InPSbSr2 (P2_1/m)
functional: r2SCAN+rVV10
permittivity at 633 nm (ε1): 9.0
permittivity at 633 nm (ε2): 8.6

In2Mg4Pd (Cmmm)
functional: r2SCAN
permittivity at 633 nm (ε1): -8.1
permittivity at 633 nm (ε2): 22

GaHfIrPd (I-4m2)
functional: r2SCAN
permittivity at 633 nm (ε1): 6.9
permittivity at 633 nm (ε2): 29

V4CrRu (Cmmm)
functional: r2SCAN
permittivity at 633 nm (ε1): 7.9
permittivity at 633 nm (ε2): 37

Ru2GaP (P4/mmm)
functional: r2SCAN
permittivity at 633 nm (ε1): 13
permittivity at 633 nm (ε2): 14

MnNiZn (Imm2)
functional: r2SCAN
permittivity at 633 nm (ε1): 1.5
permittivity at 633 nm (ε2): 14

BiLa5Ru2 (I4/mcm)
functional: r2SCAN
permittivity at 633 nm (ε1): 4.1
permittivity at 633 nm (ε2): 19

As2CuSr (I4/mmm)
functional: r2SCAN
permittivity at 633 nm (ε1): -3.3
permittivity at 633 nm (ε2): 2.1

GaLa2Pd2 (Immm)
functional: r2SCAN
permittivity at 633 nm (ε1): -3.3
permittivity at 633 nm (ε2): 19

Ag9Ca3Ga2 (Immm)
functional: r2SCAN
permittivity at 633 nm (ε1): -17
permittivity at 633 nm (ε2): 11

bcc Fe (Im-3m)
functional: r2SCAN
permittivity at 633 nm (ε1): -0.06
permittivity at 633 nm (ε2): 18

AuMn2Zr3 (P4/mmm)
functional: r2SCAN
permittivity at 633 nm (ε1): -4.7
permittivity at 633 nm (ε2): 18

CuHf3Pt2Zn3 (P-62m)
functional: r2SCAN
permittivity at 633 nm (ε1): -1.2
permittivity at 633 nm (ε2): 27

CHfScSn (P6_3mc)
functional: r2SCAN
permittivity at 633 nm (ε1): 3.3
permittivity at 633 nm (ε2): 19

AuBaGe2 (Cmcm)
functional: r2SCAN
permittivity at 633 nm (ε1): 4.7
permittivity at 633 nm (ε2): 13

Fe3Ti2 (I4/mmm)
functional: r2SCAN
permittivity at 633 nm (ε1): 3.9
permittivity at 633 nm (ε2): 21